Formula & Method & Result \\
\hline
Fm-3m Pt(100) on P4/nbm BaAl2Te4(100) & r2SCAN+rVV10 & minimum distance across the interface d$_{min}$ 2.40 Å; interface dipole potential step ΔV 1.13 eV \\
Pm$\bar{3}$m KMgF$_3$(100) deposited on Pnma Sb$_2$Se$_3$(100) & r2SCAN+rVV10 & interface separation energy 0.245 J/m2; minimum distance across the interface d$_{min}$ 2.76 Å; interface dipole potential step ΔV 0.0946 eV \\
Im$\bar{3}$m Mo(111) deposited on P6$_3$/mmc Zr$_3$Al$_3$C$_5$(0001) & r2SCAN+rVV10 & interface separation energy 3.19 J/m2; minimum distance across the interface d$_{min}$ 2.21 Å; interfacial contact potential 1.19 eV \\
In$_{0.375}$Ga$_{0.625}$As$_{0.125}$Sb$_{0.875}$/In$_{0.25}$Al$_{0.75}$As$_{0.3125}$Sb$_{0.6875}$ interface grown on GaSb(001) & HSE06+SOC & E$_c$(In$_{0.25}$Al$_{0.75}$As$_{0.3125}$Sb$_{0.6875}$) - E$_c$(In$_{0.375}$Ga$_{0.625}$As$_{0.125}$Sb$_{0.875}$) 0.623 eV; E$_v$(In$_{0.375}$Ga$_{0.625}$As$_{0.125}$Sb$_{0.875}$) - E$_v$(In$_{0.25}$Al$_{0.75}$As$_{0.3125}$Sb$_{0.6875}$) 0.495 eV; computed band gap E$_g$ of In$_{0.375}$Ga$_{0.625}$As$_{0.125}$Sb$_{0.875}$ 0.300 eV; computed band gap E$_g$ of In$_{0.25}$Al$_{0.75}$As$_{0.3125}$Sb$_{0.6875}$ 1.42 eV \\